Calculated properties

r²SCAN predicts that monoclinic Pt2PdGe [C2/m, #12] has an elastic stiffness C44 of 61.0 GPa, an elastic stiffness C55 of 82.4 GPa, an elastic stiffness C66 of 47.3 GPa, an elastic stiffness C15 of -18.9 GPa, an elastic stiffness C25 of -8.0 GPa and an elastic stiffness C35 of -10.0 GPa.

r²SCAN predicts that monoclinic Hf2ZrPd4P4 [Pm, #6] has a volume of 17 Å^3/atom.

r²SCAN predicts that monoclinic SrBi2F8 [C2/m, #12] has an electron effective mass m_e* at 3° from the (001) normal of 0.80 m₀, a m_e* along b of 1.4 m₀ and an electron effective mass in a direction tilted 3 degrees from the a axis of 3.3 m₀.

r²SCAN predicts that rhombohedral Sc8Ge3Te4S [R-3m, #166] has an elastic stiffness C11 of 139 GPa, an elastic stiffness C12 of 38.0 GPa, an elastic stiffness C13 of 48.3 GPa, an elastic stiffness C33 of 128 GPa, an elastic stiffness C44 of 58.3 GPa and an elastic stiffness C14 of -14.6 GPa.

r²SCAN gives tetragonal La4MgAg [P4/mmm, #123] a number of electrons in occupied 5d states per La atom of 2.4, an occupied La 5d band center relative to the Fermi level of -1.07 eV, a number of electrons in occupied 4f states per La atom of 0.1, an occupied La 4f band center relative to the Fermi level of -0.74 eV, a number of electrons in occupied 4d states per Ag atom of 9.7 and an occupied Ag 4d band center relative to the Fermi level of -4.96 eV.

r2SCAN+U gives monoclinic Cr2P2O7 [C2/m, #12] an elastic stiffness C46 of 40.3 GPa.

r2SCAN+U predicts that triclinic Li2PbPuBr8 [P-1, #2] has a formation energy from the elements of -1.5 eV/atom.

r²SCAN gives tetragonal HfTi2V [P4/mmm, #123] a maximum spin moment within an atomic sphere of 2.18 μB.

r²SCAN gives HfRhIrIn [I-4m2] a number of electrons in occupied 5d states per Hf atom of 2.9, an occupied Hf 5d band center relative to the Fermi level of -3.34 eV, a number of electrons in occupied 4d states per Rh atom of 8.4, an occupied Rh 4d band center relative to the Fermi level of -2.87 eV, a number of electrons in occupied 5d states per Ir atom of 8.0 and an occupied Ir 5d band center relative to the Fermi level of -3.09 eV.

HSE06 gives MgCrF5 [C2/c] a largest sphere-integrated Cr moment magnitude of 2.40 μB.

r2SCAN+rVV10 gives monoclinic Ti2TeS3 [Pm, #6] an elastic stiffness C44 of 11.2 GPa, an elastic stiffness C55 of 9.2 GPa, an elastic stiffness C66 of 44.3 GPa, an elastic stiffness C15 of 2.1 GPa, an elastic stiffness C25 of -2.3 GPa and an elastic stiffness C35 of 0.2 GPa.

r2SCAN+rVV10 predicts that monoclinic RhF5 [C2/c, #15] has an effective electron mass at 2° to the c direction of 25 m₀.